Calculated properties

At the r2SCAN meta-GGA level, an O atom (bonded to 1 In, 1 Ga and 2 Zn at 1.93 to 2.15 Å) in low-density a-InGaZnO₄ model with ρ = 4.75 g·cm⁻³ (defect-free, quenched sample 4) (remark: such values missed their lab check; a learned potential made the glass) shows a quadrupole coupling C_Q of ¹⁷O of 1.93 MHz and a field-gradient asymmetry η of 0.73.
At the r2SCAN meta-GGA level, an O atom (bonded to 4 Zn; 3.52 Å from the defect) at interstitial H (charge +1; as a hydroxyl; nearest metals Zn at 2.3 Å, Zn at 2.4 Å, Zn at 2.4 Å, Zn at 2.6 Å and Zn at 2.6 Å) in amorphous oxide of In and Zn in the atomic ratio 1:3 (remark: such values missed their lab check; a learned potential made the glass; the sign means little, as η is near 1) shows a quadrupole coupling C_Q of ¹⁷O of -1.51 MHz and a field-gradient asymmetry η of 0.91.
According to HSE06 on r2SCAN geometries, an O atom (bonded to 1 In and 2 Zn; 3.65 Å from the defect) at an O vacancy (charge +2; the missing O was bonded to 2 In, 1 Ga and 1 Zn; nearest metals In at 2.0 Å, Zn at 2.2 Å, Ga at 2.3 Å, In at 2.7 Å and Zn at 3.3 Å) in non-crystalline In–Ga–Zn oxide with [In]:[Ga]:[Zn] = 1:3:6 (remark: such values missed their lab check; a learned potential made the glass; includes a lasting rearrangement of the glass) has a quadrupole coupling C_Q of ¹⁷O of 4.73 MHz.
According to LAK on r2SCAN geometries, an O atom (bonded to 1 In and 3 Zn; 3.43 Å from the defect) at an O vacancy (charge +2; the missing O was bonded to 2 In and 1 Ga; nearest metals In at 2.2 Å, Ga at 2.5 Å, In at 2.5 Å, Zn at 3.4 Å and In at 3.9 Å) in non-crystalline In–Ga–Zn oxide with [In]:[Ga]:[Zn] = 1:1:2 (remark: such values missed their lab check; a learned potential made the glass; includes a lasting rearrangement of the glass) has a quadrupole coupling C_Q of ¹⁷O of -2.72 MHz.